DFT results

compound & theory & remark & result \\
\hline
Fm$\bar{3}$m BaTe(100) on a Fd$\bar{3}$m Gd$_{2}$Ti$_{2}$O$_{7}$(100) substrate & r2SCAN+rVV10 & - & work of separation 0.736 J/m²; shortest distance across 2.41 Å; interface dipole 0.191 eV \\
Im$\bar{3}$m Cs(110) on a Pm$\bar{3}$m LaPd$_{3}$(110) substrate & r2SCAN+rVV10 & - & work of separation 1.14 J/m²; shortest distance across 3.25 Å; contact potential -2.01 eV \\
Fm$\bar{3}$m LiBr(100) on a Pnma Bi$_{2}$S$_{3}$(100) substrate & r2SCAN+rVV10 & - & work of separation 0.303 J/m²; shortest distance across 2.55 Å; interface dipole 0.188 eV \\
F-43m ZrCoBi(110) on F-43m TaRuSb(110) & r2SCAN+rVV10 & - & work of separation 4.10 J/m²; shortest distance across 2.55 Å; interface dipole -0.673 eV \\
Fm$\bar{3}$m NaCl(100) on a P6$_{3}$mc InN(10$\bar{1}$0) substrate & r2SCAN+rVV10 & - & work of separation 0.528 J/m²; shortest distance across 2.43 Å; interface dipole -0.887 eV \\
Fddd TiGe$_{2}$(111) on a Fm$\bar{3}$m BaO(100) substrate & r2SCAN+rVV10 & this method failed a lab check: work of separation & work of separation 0.881 J/m² \\
Fm$\bar{3}$m NaI(110) on a Pnma MoO$_{3}$(100) substrate & r2SCAN+rVV10 & - & work of separation 0.237 J/m²; shortest distance across 2.38 Å; interface dipole -0.544 eV \\
Cmc2$_{1}$ Si$_{2}$N$_{2}$O(110) on a P6$_{3}$mc GaN(10$\bar{1}$0) substrate & r2SCAN+rVV10 & - & work of separation 1.67 J/m²; shortest distance across 1.83 Å; interface dipole 0.943 eV \\
Fm-3m SrF2(111) on P42/nmc ZrO2(100), fit 2 & r2SCAN+rVV10 & - & work of separation 1.27 J/m²; shortest distance across 2.16 Å; interface dipole -0.390 eV \\
Fm$\bar{3}$m Mg$_{2}$Si(111) on a Fm$\bar{3}$m Li$_{2}$S(110) substrate, lattice match 2 & r2SCAN+rVV10 & - & work of separation 0.807 J/m²; shortest distance across 2.45 Å; interface dipole 0.103 eV \\
P2$_{1}$/c LaVO$_{4}$(001) on a P6$_{3}$mc CdS(11$\bar{2}$0) substrate & r2SCAN+rVV10 & - & work of separation 0.637 J/m²; shortest distance across 2.26 Å; interface dipole -0.330 eV \\
Fm$\bar{3}$m Au(100) on a Fd$\bar{3}$m ZnGa$_{2}$O$_{4}$(110) substrate, lattice match 4 & r2SCAN+rVV10 & this method failed a lab check: work of separation & work of separation 0.982 J/m² \\
P4/nmm PbBrF(001) on F-43m BeTe(110) & r2SCAN+rVV10 & - & work of separation 0.158 J/m²; shortest distance across 3.72 Å; interface dipole 0.0295 eV \\
P$\bar{6}$m2 WC(11$\bar{2}$0) on a P6$_{2}$22 NbSi$_{2}$(0001) substrate & r2SCAN+rVV10 & - & work of separation 4.41 J/m²; shortest distance across 2.04 Å; contact potential 0.552 eV \\
Fm-3m Au(111) on 4H SiC(11-20), fit 2 & r2SCAN+rVV10 & this method failed a lab check: work of separation & work of separation 2.14 J/m² \\
F$\bar{4}$3m ZnTe(110) on an Immm CsS(101) substrate & r2SCAN+rVV10 & - & work of separation 0.420 J/m²; shortest distance across 2.31 Å; interface dipole 2.12 eV \\
P$\bar{3}$m1 MgI$_{2}$(01$\bar{1}$1) on a Pnnm OsSb$_{2}$(010) substrate & r2SCAN+rVV10 & - & work of separation 0.266 J/m²; shortest distance across 2.96 Å; interface dipole -0.0480 eV \\
P4/nmm BiOCl(001) on P21/m ZrS3(001) & r2SCAN+rVV10 & - & work of separation 0.227 J/m²; shortest distance across 3.33 Å; interface dipole 0.0817 eV \\
Fm-3m ScN(100) on C2/c Nb2O5(111) & r2SCAN+rVV10 & - & work of separation 1.74 J/m²; shortest distance across 2.05 Å; interface dipole -1.38 eV \\
Pmmn CuTe(001) on Fm-3m NaCl(100) & r2SCAN+rVV10 & this method failed a lab check: work of separation & work of separation 0.245 J/m² \\
Cmce Ga(001) on a Fm$\bar{3}$m MgO(100) substrate, lattice match 2 & r2SCAN+rVV10 & this method failed a lab check: work of separation & work of separation 0.582 J/m² \\
Cmcm ScGe$_{2}$(021) on a P6$_{3}$/mmc CaIn$_{2}$P$_{2}$(10$\bar{1}$0) substrate & r2SCAN+rVV10 & this method failed a lab check: work of separation & work of separation 0.854 J/m² \\
P6$_{3}$/mmc Ru(10$\bar{1}$0) on a Fm$\bar{3}$m MgO(100) substrate & r2SCAN+rVV10 & this method failed a lab check: work of separation & work of separation 1.10 J/m² \\
Fd-3m Bi2Sn2O7(110) on P21/c Ba2TiO4(10-1) & r2SCAN+rVV10 & - & work of separation 0.827 J/m²; shortest distance across 2.02 Å; interface dipole 0.845 eV \\
Pca2$_{1}$ HfO$_{2}$(210) on a R$\bar{3}$m RbHoSe$_{2}$(10$\bar{1}$4) substrate & r2SCAN+rVV10 & - & work of separation 1.10 J/m²; shortest distance across 2.14 Å; interface dipole 0.435 eV \\
F$\bar{4}$3m InP(110) on an Ia$\bar{3}$ Dy$_{2}$O$_{3}$(110) substrate & r2SCAN+rVV10 & - & work of separation 0.747 J/m²; shortest distance across 2.17 Å; interface dipole 1.74 eV \\
P4$_{2}$/mnm MgF$_{2}$(100) on a C2/m AlNbO$_{4}$(20$\bar{1}$) substrate & r2SCAN+rVV10 & - & work of separation 0.493 J/m²; shortest distance across 2.08 Å; interface dipole 0.632 eV \\
Pm-3m Fe4N(110) on Pm-3m MgPd(110) & r2SCAN+rVV10 & - & work of separation 2.50 J/m²; shortest distance across 2.50 Å; contact potential -0.0883 eV \\
Fm$\bar{3}$m LiBr(100) on a Fddd RuAl$_{2}$(111) substrate, lattice match 2 & r2SCAN+rVV10 & - & work of separation 0.473 J/m²; shortest distance across 2.52 Å; interface dipole -0.830 eV \\
R-3m KPrTe2(10-14) on P-421m AgYTe2(100) & r2SCAN+rVV10 & - & work of separation 0.361 J/m²; shortest distance across 2.83 Å; interface dipole -1.30 eV \\
I4$_{1}$/a CaWO$_{4}$(101) on an I$\bar{4}$2d ZnCN$_{2}$(110) substrate & r2SCAN+rVV10 & - & work of separation 0.904 J/m²; shortest distance across 1.98 Å; interface dipole -1.33 eV \\
P6$_{3}$/mmc Zr(10$\bar{1}$1) on a P6$_{3}$/mmc MnSb(10$\bar{1}$0) substrate & r2SCAN+rVV10 & - & work of separation 2.62 J/m²; shortest distance across 2.80 Å; contact potential -0.873 eV \\